formula  space group  case  functional  interatomic distance d_B–C from the defect B, averaged over 3 adjacent C atoms [angstrom]
4H-SiC  P63mc  interstitial B, 4H polytype, charge +2, C3v symmetry  PBEsol at r²SCAN's lattice  1.665
C  #227  pair made of substitutional Ge and substitutional B, +1 charge state, C_3v configuration  PBEsol at r²SCAN's lattice  1.527